DFT results

compound  case  method  remark  removal energy at the easiest site found, with any ligands taken from the surface [eV]
initially bare monoclinic HfO2(-111), after adsorbing 3.1 HCl per nm²  removal of one surface atom as H2O(g), 1.31 nm² cell  HSE06//r2SCAN+rVV10  not checked against measurements; a rebuilt layer, which a real surface needn't reach; an upper bound  1.11
(2×1)-reconstructed Ge(100) with one Cl on every dimer atom after Cl→F exchange of 6.3 per nm²  removal of one surface atom as GeF(g), 1.28 nm² cell  HSE06//r2SCAN+rVV10  not checked against measurements; an upper bound  4.21
initially clean GaAs(110) after adsorption of 17.7 H atoms per nm²  removal of one surface atom as AsH3(g), 1.35 nm² cell  HSE06//r2SCAN+rVV10  not checked against measurements; a rebuilt layer, which a real surface needn't reach; an upper bound  -0.05
4H-SiC(0001), with one H on each top Si atom, after replacing 12.2 H per nm² by Cl  removal of one surface atom as SiCl4(g), 0.98 nm² cell  rev-vdW-DF2//r2SCAN+rVV10  not checked against measurements; a rebuilt layer, which a real surface needn't reach; an upper bound; on the hexagonally stacked one of this polytype's two terraces  5.97
Rh(111) surface carrying 8.0 adsorbed bromine atoms per nm², with no termination before adsorption  removal of one surface atom as RhBr(g), 0.75 nm² cell  rev-vdW-DF2//r2SCAN+rVV10  not checked against measurements; an upper bound; r2SCAN+rVV10's magnetism here may be an artefact  5.38
fluorinated anatase TiO2(101), with 5.2 terminal F and 5.2 bridging F per nm², after adsorbing 5.2 HF per nm²  removal of one surface atom as H2O(g), 1.16 nm² cell  rev-vdW-DF2//r2SCAN+rVV10  not checked against measurements; a rebuilt layer, which a real surface needn't reach; an upper bound  2.42
rearranged form of bare monoclinic ZrO2(001), after adsorbing 5.6 HCl per nm²  removal of one surface atom as ZrCl4(g), 1.07 nm² cell  rev-vdW-DF2//r2SCAN+rVV10  not checked against measurements; a rebuilt layer, which a real surface needn't reach; an upper bound  3.77
clean (2×2) adatom-reconstructed Si(111) surface, with rest atoms, after uptake of 15.6 Cl atoms/nm²  removal of one surface atom as SiCl3(g), 1.53 nm² cell  r2SCAN+rVV10  not checked against measurements; a rebuilt layer, which a real surface needn't reach; an upper bound  2.07
initially clean ZrN(100) with 7.2 nm⁻² of N replaced, each by 2 O  removal of one surface atom as NO(g), 0.84 nm² cell  RPBE//r2SCAN+rVV10  not checked against measurements; a rebuilt layer, which a real surface needn't reach; an upper bound  9.20